* tetragonal NiRhSn (P4/nmm, #129): DFT-r2SCAN average Bader volume of Ni 11.8 Å^3, average Bader volume of Rh 18.0 Å^3, average Bader volume of Sn 16.0 Å^3
* rhombohedral Cs2NaBiCl6 (R-3, #148): r2SCAN shifted to the HSE06 gap+SOC RI at 589 nm (polarization ⊥ c) 1.89, nc(589 nm) 1.88
* monoclinic Cs2Na3Br5 (C2/m, #12): DFT-HSE06 calculated minimum direct band gap 5.24 eV, bandgap calculated with spin–orbit coupling (SOC) 5.12 eV, calculated spin-orbit-corrected direct band-gap energy 5.12 eV
* monoclinic SrCeGe2O7 (C2, #5): DFT-r2SCAN closest Ge–O contact distance 1.74 Å, closest Ce–O contact distance 2.21 Å, closest Sr–O contact distance 2.45 Å
* trigonal Ba2CaSe3 (P-3m1, #164): r2SCAN+rVV10 shifted to the HSE06 gap absorption threshold for vertical transitions at α = 1 μm⁻¹ 3.18 eV, calculated offset of the absorption onset above the band gap 0.48 eV, absorption threshold for vertical transitions at α = 10 μm⁻¹ 3.35 eV, direct contribution to the absorption coefficient at 589 nm 0.00 per μm, ideal solar cell efficiency for a 0.5 μm thick absorber with direct absorption only 2.4 %
* trigonal TiTa3Cr8 (P3m1, #156): DFT-r2SCAN titanium 3d occupation number per atom 2.8, centre of gravity of the occupied Ti 3d states with respect to the Fermi energy -1.78 eV, tantalum 5d occupation number per atom 3.9, centre of gravity of the occupied Ta 5d states with respect to the Fermi energy -2.38 eV, chromium 3d occupation number per atom 5.2, centre of gravity of the occupied Cr 3d states with respect to the Fermi energy -2.06 eV
* tetragonal TaPd5Zn (P4/mmm, #123): DFT-r2SCAN bulk elastic modulus 171 GPa
* rhombohedral Co3IrSb12 (R-3, #148): r2SCAN shifted to the HSE06 gap+SOC n∞ 4.74, ion-clamped dielectric constant 22.4, n at 589 nm 5.73, Δn (long-wavelength limit) 0.198, refractive-index anisotropy at 589 nm 0.114, absorption threshold for vertical transitions at α = 1 μm⁻¹ 0.52 eV
* LiBaHf2F11 (I4/m): DFT-r2SCAN mean atomic volume 12.4 A^3/atom
* monoclinic Zn2FeTa2O8 (C2/c, #15): r2SCAN+U shifted to the HSE06 gap absorption threshold for vertical transitions at α = 1 μm⁻¹ 3.29 eV, calculated offset of the absorption onset above the band gap 0.15 eV, absorption threshold for vertical transitions at α = 10 μm⁻¹ 4.66 eV, direct contribution to the absorption coefficient at 589 nm 0.00 per μm, ideal solar cell efficiency for a 0.5 μm thick absorber with direct absorption only 1.8 %
* trigonal TiO2 (P3_121, #152): DFT-r2SCAN average Bader volume of Ti 8.7 Å^3, average Bader volume of O 21.3 Å^3
* NaPO3 (P-1): DFT-r2SCAN calculated minimum direct band gap 6.15 eV
* trigonal La9Sn3N2 (P-3m1, #164): DFT-r2SCAN closest La–N contact distance 2.49 Å, closest La–Sn contact distance 3.59 Å
* orthorhombic CrIr2Al8 (Immm, #71): DFT-r2SCAN (remark: metallic, and in good metals electrons carry most of the heat) K/G 1.52, vl 6.39 km s⁻¹, transverse sound velocity 3.78 km s⁻¹, average elastic wave velocity vm 4.19 km s⁻¹, Debye temperature 508 K, minimum lattice thermal conductivity κ_min 1.3 W m⁻¹ K⁻¹
* orthorhombic NbOF3 (P2_12_12_1, #19): DFT-r2SCAN energy spacing of the two uppermost valence bands 0.00 eV
* triclinic MnInF6 (P-1, #2): r2SCAN+SOC magnetocrystalline anisotropy energy per unit volume 1.14 MJ/m³, MAE 0.77 meV per magnetic atom, anisotropy field 6.6 T, κ (magnetic hardness) 2.76, theoretical (BH)_max 37 kJ/m³, spin contribution to the magnetization 0.43 T